Simulation summary

| Formula | Symmetry | Method | Result |
|---|---|---|---|
| Ti6FeGa2 | No. 189 | r2SCAN meta-GGA | density of states at the Fermi level 0.96 per eV per atom |
| Ni4S | P-421c | r2SCAN meta-GGA | ε2 at 0.5 eV excluding the intraband (Drude) term 90; ε2 at 0.75 eV excluding the intraband (Drude) term 54; ε2 at 1 eV excluding the intraband (Drude) term 38; ε2 at 1.25 eV excluding the intraband (Drude) term 22; ε2 at 1.5 eV excluding the intraband (Drude) term 18; ε2 at 2 eV excluding the intraband (Drude) term 19 |
| V4Mo4Cr | No. 139 | r2SCAN meta-GGA | magnetic polarization J 0.002 T; spin polarization of the density of states at the Fermi level 10 % |
| TiTa2Al | P4/mmm | r2SCAN meta-GGA | average Bader charge of Ti 1.06 e; average Bader charge of Ta -0.42 e; average Bader charge of Al -0.22 e |
| Rb2LiVCl6 | No. 12 | HSE06 hybrid DFT | theoretical direct gap Eg^dir 2.93 eV |
| C6H7BrN2O2 | No. 43 | r²SCAN+rVV10 | average Bader charge of C 0.10 e; average Bader charge of H 0.28 e; average Bader charge of O -0.51 e; average Bader charge of N -0.40 e; average Bader charge of Br -0.73 e |
| YAgZn | No. 12 | r2SCAN meta-GGA | density of states at the Fermi level 0.65 per eV per atom |
| MnNiGa2 | No. 123 | r2SCAN meta-GGA | Ni–Ga nearest-neighbor distance 2.50 Å; Mn–Ga nearest-neighbor distance 2.67 Å |